Formula  Case  Functional  Remark  Energy relative to the polar Pca21 film [meV per formula unit]
antipolar orthorhombic (Pbca) ZrO2 with Zn on 3.12% of the cation sites and compensating vacancies on 1.56% of the O sites  clamped to the polar phase's (001) plane at +2% biaxial strain, in its own lowest orientation, one quasi-random Zr31ZnO63 cell  DFT-PBEsol  not checked against measurements  -14.4
t-phase Hf₀.₅Zr₀.₅O₂ (space group P42/nmc)  clamped to the polar phase's (101) plane at +3% biaxial strain, in its own lowest orientation, one quasi-random Hf16Zr16O64 cell  DFT (r2SCAN)  the same calculation in r2SCAN+rVV10 missed its lab check; the tetragonal cell is distorted, and is tetragonal only on average  9.7
monoclinic (P21/c) ZrO2 with Ba on 6.25% of the cation sites and compensating vacancies on 3.12% of the O sites  clamped to the polar phase's (001) plane at +2% biaxial strain, in its own lowest orientation, one quasi-random Zr30Ba2O62 cell  DFT-PBEsol  not checked against measurements  -38.4
polar orthorhombic (Pca21) Hf0.5Zr0.5O2 with Zn on 3.12% of the cation sites and compensating vacancies on 1.56% of the O sites  clamped to the polar phase's (111) plane at +2% biaxial strain, in its own lowest orientation, one quasi-random Zr16Hf15ZnO63 cell  DFT (LDA)  not checked against measurements  0.0
tetragonal ZrO₂ in P42/nmc with non-compensating O vacancies at 1.56% of the O sites  clamped to the polar phase's (111) plane at +2% biaxial strain, in its own lowest orientation, Zr32O63 cell  r²SCAN+rVV10  this method missed its lab check  17.8
polar orthorhombic (Pca21) HfO2 with Lu on 6.25% of the cation sites and compensating vacancies on 1.56% of the O sites  clamped to the polar phase's (111) plane at -2% biaxial strain, in its own lowest orientation, one quasi-random Hf30Lu2O63 cell  DFT (LDA)  not checked against measurements  -0.8
monoclinic (P21/c) HfO2 with Be on 3.12% of the cation sites and compensating vacancies on 1.56% of the O sites  clamped to the polar phase's (001) plane at -2% biaxial strain, in its own lowest orientation, one quasi-random Hf31BeO63 cell  DFT-PBEsol  not checked against measurements  -65.7
magnesium-doped Hf₀.₅Zr₀.₅O₂, antipolar orthorhombic phase (Pbca), 6.25% of cation sites doped, 3.12% of oxygen sites vacant as compensation  clamped to the polar phase's (001) plane at -2% biaxial strain, in its own lowest orientation, one quasi-random Hf15Zr15Mg2O62 cell  DFT (r2SCAN)  not checked against measurements  -40.7
Hf₀.₅Zr₀.₅O₂:Gd (12.5 cat%) in the monoclinic P21/c phase with compensating V_O on 3.12% of sites  clamped to the polar phase's (111) plane at +2% biaxial strain, in its own lowest orientation, one quasi-random Hf14Zr14Gd4O62 cell  HSE06 on r²SCAN+rVV10 geometries  not checked against measurements; the polar phase is strongly distorted  13.7
polar orthorhombic HfO₂ (S.G. 29, Pca21), 3.12% O site vacancies, uncompensated  clamped to the polar phase's (001) plane at -2% biaxial strain, in its own lowest orientation, Hf32O62 cell  DFT (LDA)  not checked against measurements  -19.9
antipolar orthorhombic (Pbca) Hf0.5Zr0.5O2 with Ti on 12.5% of the cation sites  clamped to the polar phase's (001) plane at 0% biaxial strain, in its own lowest orientation, one quasi-random Hf14Zr14Ti4O64 cell  DFT (LDA)  not checked against measurements  -11.4
antipolar orthorhombic (Pbca) ZrO2 with Ce on 12.5% of the cation sites  clamped to the polar phase's (001) plane at -2% biaxial strain, in its own lowest orientation, one quasi-random Zr28Ce4O64 cell  DFT (LDA)  not checked against measurements  -32.7
Ga-doped, O-deficient tetragonal Hf₀.₅Zr₀.₅O₂ (P42/nmc) with Ga on 12.5% of cation sites and compensating vacancies on 3.12% of O sites  clamped to the polar phase's (111) plane at 0% biaxial strain, in its own lowest orientation, one quasi-random Hf14Zr14Ga4O62 cell  DFT-PBEsol  the same calculation in r2SCAN+rVV10 missed its lab check; the tetragonal cell is distorted, and is tetragonal only on average  -26.7
monoclinic (P21/c) HfO2 with La on 6.25% of the cation sites and Nb on 6.25% of the cation sites  clamped to the polar phase's (001) plane at -2% biaxial strain, in its own lowest orientation, one quasi-random Hf28La2Nb2O64 cell  r²SCAN+rVV10  not checked against measurements  -12.6
monoclinic (P21/c) HfO2 with Y on 6.25% of the cation sites and compensating vacancies on 1.56% of the O sites  clamped to the polar phase's (111) plane at +2% biaxial strain, in its own lowest orientation, one quasi-random Hf30Y2O63 cell  DFT-PBEsol  not checked against measurements  -14.0
tetragonal ZrO₂ in P42/nmc with non-compensating O vacancies at 3.12% of the O sites  clamped to the polar phase's (001) plane at 0% biaxial strain, in its own lowest orientation, Zr32O62 cell  DFT (LDA)  the same calculation in r2SCAN+rVV10 missed its lab check  17.9
HfO₂:Al (12.5 cat%) in the monoclinic P21/c phase with compensating V_O on 3.12% of sites  clamped to the polar phase's (001) plane at +2% biaxial strain, in its own lowest orientation, one quasi-random Hf28Al4O62 cell  r²SCAN+rVV10  not checked against measurements; a more distorted form of the stress-free polar phase is lower  -70.1
ZrO₂:La (6.25 cat%) in the monoclinic P21/c phase with compensating V_O on 1.56% of sites  clamped to the polar phase's (111) plane at +2% biaxial strain, in its own lowest orientation, one quasi-random Zr30La2O63 cell  DFT-PBEsol  not checked against measurements  -8.3
orthorhombic antipolar Hf₀.₅Zr₀.₅O₂ (space group No. 61, Pbca) containing uncompensated oxygen vacancies on 1.56% of the O sublattice  clamped to the polar phase's (111) plane at +2% biaxial strain, in its own lowest orientation, one quasi-random Hf16Zr16O63 cell  DFT-PBEsol  not checked against measurements  -7.2
calcium-doped HfO₂, antipolar orthorhombic phase (Pbca), 6.25% of cation sites doped, 3.12% of oxygen sites vacant as compensation  clamped to the polar phase's (111) plane at 0% biaxial strain, in its own lowest orientation, one quasi-random Hf30Ca2O62 cell  DFT (r2SCAN)  not checked against measurements  -16.6
tetragonal (P42/nmc) HfO2 with Ba on 6.25% of the cation sites and compensating vacancies on 3.12% of the O sites  clamped to the polar phase's (001) plane at +2% biaxial strain, in its own lowest orientation, one quasi-random Hf30Ba2O62 cell  HSE06 on r²SCAN+rVV10 geometries  the same calculation in r2SCAN+rVV10 missed its lab check; the tetragonal cell is distorted, and is tetragonal only on average  3.7
polar orthorhombic (Pca21) HfO2 with Y on 6.25% of the cation sites and Nb on 6.25% of the cation sites  clamped to the polar phase's (001) plane at 0% biaxial strain, in its own lowest orientation, one quasi-random Hf28Y2Nb2O64 cell  DFT (LDA)  not checked against measurements  0.0
Y-doped, O-deficient tetragonal Hf₀.₅Zr₀.₅O₂ (P42/nmc) with Y on 12.5% of cation sites and compensating vacancies on 3.12% of O sites  clamped to the polar phase's (111) plane at -2% biaxial strain, in its own lowest orientation, one quasi-random Hf14Zr14Y4O62 cell  DFT-PBEsol  the same calculation in r2SCAN+rVV10 missed its lab check  -24.0
tin-doped Hf₀.₅Zr₀.₅O₂ in the polar Pca2_1 phase, Sn on 6.25% of cation sites  clamped to the polar phase's (001) plane at -2% biaxial strain, in its own lowest orientation, one quasi-random Hf15Zr15Sn2O64 cell  r²SCAN+rVV10  not checked against measurements  -21.9
P21/c monoclinic phase of HfO₂ with La dopants on 6.25% of cation sites and Ta co-dopants on 6.25%  clamped to the polar phase's (001) plane at 0% biaxial strain, in its own lowest orientation, one quasi-random Hf28La2Ta2O64 cell  r²SCAN+rVV10  not checked against measurements  -18.6
P21/c phase of ZrO₂  clamped to the polar phase's (011) plane at -3% biaxial strain, in its own lowest orientation  HSE06 on r²SCAN+rVV10 geometries  not checked against measurements  -114.7
Pca2₁ ZrO₂ with 6.25% Er on cation sites, compensated by vacancies on 1.56% of O sites  clamped to the polar phase's (111) plane at +2% biaxial strain, in its own lowest orientation, one quasi-random Zr30Er2O63 cell  HSE06 on r²SCAN+rVV10 geometries  not checked against measurements  0.0
tetragonal ZrO₂:La,Ta (P42/nmc, 6.25% La and 6.25% Ta relative to all cations)  clamped to the polar phase's (001) plane at +2% biaxial strain, in its own lowest orientation, one quasi-random Zr28La2Ta2O64 cell  r²SCAN+rVV10  this method missed its lab check; the tetragonal cell is distorted, and is tetragonal only on average  4.5
polar orthorhombic (Pca21) HfO2 with Nd on 6.25% of the cation sites and compensating vacancies on 1.56% of the O sites  clamped to the polar phase's (111) plane at 0% biaxial strain, in its own lowest orientation, one quasi-random Hf30Nd2O63 cell  DFT (r2SCAN)  not checked against measurements  0.0
Ce:Hf₀.₅Zr₀.₅O₂ in the antipolar Pbca phase, 12.5 cation% Ce  clamped to the polar phase's (111) plane at 0% biaxial strain, in its own lowest orientation, one quasi-random Hf14Zr14Ce4O64 cell  DFT (LDA)  not checked against measurements  -4.9
Pca2₁ ZrO₂ with 6.25% Ga on cation sites, compensated by vacancies on 1.56% of O sites  clamped to the polar phase's (001) plane at -2% biaxial strain, in its own lowest orientation, one quasi-random Zr30Ga2O63 cell  HSE06 on r²SCAN+rVV10 geometries  not checked against measurements  -18.7
monoclinic (P21/c) HfO2 with Gd on 12.5% of the cation sites and compensating vacancies on 3.12% of the O sites  clamped to the polar phase's (001) plane at -2% biaxial strain, in its own lowest orientation, one quasi-random Hf28Gd4O62 cell  DFT-PBEsol  not checked against measurements  -14.4